Simulation summary

| compound | system | theory | remark | site-averaged electrostatic potential difference φ_5 − φ_4 (layers indexed bottom to top) [mV] | interlayer charge transfer (electrons moving from layer 4 up to layer 5) [×10¹² cm⁻²] |
|---|---|---|---|---|---|
| 5L-MoS2 in the AbA/BaB/AcA/CbC/BcB stacking configuration | stacking listed bottom to top, anions in uppercase | r²SCAN+rVV10 | not checked against measurements | -8.7 | 0.05 |
| 5-layer stack of WSe2 in AbA CaC BcB CbC BcB stacking | stacking listed bottom to top, anions in uppercase | r²SCAN+rVV10 | not checked against measurements | -7.2 | 0.10 |